Simulation summary

1. HfTaNb3 in Cmcm: r²SCAN average Bader volume of Hf 17.4 Å³, average Bader volume of Ta 19.1 Å³, average Bader volume of Nb 19.2 Å³
2. Tm4RhIn in F-43m, #216: r²SCAN optical dielectric constant (real part, 633 nm) -0.75, Im(ε) at 633 nm 15
3. Sm2YIn3Te6 in C2/m, #12: r²SCAN+rVV10 cell volume per atom 34 Å3/atom
4. Y2Sc2Sn2C in I4/mmm: r²SCAN intraband plasma frequency 0.83 eV, r.m.s. Fermi speed 4.18 ×10⁵ m/s, product of resistivity and mean free path 327 ×10⁻¹⁶ Ω m², plasma frequency along the direction where it is lowest 0.67 eV, largest principal plasma frequency 1.07 eV, ρλ product along the best axis 215 ×10⁻¹⁶ Ω m²
5. Rb3Tm2SbTe6 in C2/m, #12: r²SCAN+rVV10 formation energy per atom -1.3 eV/atom
6. WSe2 in C2/m, #12: r²SCAN+rVV10 Fermi-level density of states g(E_F) in the presence of SOC 0.13 per eV per atom
7. Sr2Co2Ge2N in C2/m, #12: r²SCAN Bader partial charge averaged over Sr sites 1.38 e, Bader partial charge averaged over Co sites 0.07 e, Bader partial charge averaged over Ge sites -0.76 e, Bader partial charge averaged over N sites -1.38 e
8. Rb2Co3AcF12 in R-3, #148: r²SCAN+U PDOS(E_F) of cobalt 3d orbitals per eV per atom of Co 1.49, PDOS(E_F) of actinium 6d orbitals per eV per atom of Ac 0.003, PDOS(E_F) of actinium 5f orbitals per eV per atom of Ac 0.002, PDOS(E_F) of fluorine 2p orbitals per eV per atom of F 0.064